First-principles data

* PuZnSrO<sub>5</sub> (C2/c): r2SCAN+U calculated electronic band gap 1.35 eV
* C<sub>14</sub>H<sub>14</sub>O<sub>3</sub>P<sub>2</sub>S (P-1): HSE calculated electronic band gap 4.34 eV
* Ag<sub>4</sub>Mg<sub>4</sub>La<sub>5</sub> (I4/m): r²SCAN calculated electronic band gap 0.00 eV
* pekovite (SrSi<sub>2</sub>B<sub>2</sub>O<sub>8</sub>): HSE calculated electronic band gap 7.46 eV
* La2PtGa2 (C2/m): r²SCAN calculated electronic band gap 0.00 eV
* Y3MnO6 (Cmc21): HSE calculated electronic band gap 2.88 eV
* RhZnF<sub>6</sub> (R-3): HSE calculated electronic band gap 2.20 eV
* C<sub>4</sub>H<sub>5</sub>N<sub>3</sub> (Cmc2<sub>1</sub>): HSE calculated electronic band gap 6.01 eV
* ScLuCCl<sub>2</sub> (P3m1): HSE calculated electronic band gap 1.64 eV
* InScMnSe<sub>3</sub> (P2<sub>1</sub>/m): HSE calculated electronic band gap 1.33 eV
* Pd3PtSi2 (Pmc21): HSE calculated electronic band gap 0.00 eV
* lacunar spinel Ti<sub>4</sub>GaS<sub>8</sub>: HSE calculated electronic band gap 0.69 eV
* AlInZnTe<sub>4</sub> (I-4): HSE calculated electronic band gap 1.87 eV
* CaSrBr<sub>4</sub> (P2/m): HSE calculated electronic band gap 5.56 eV
* K<sub>2</sub>ZrN<sub>6</sub>H<sub>12</sub> (R-3c): HSE calculated electronic band gap 4.63 eV
* SnTmRbCl<sub>6</sub> (P312): HSE (remark: 4f levels left out) calculated electronic band gap 4.76 eV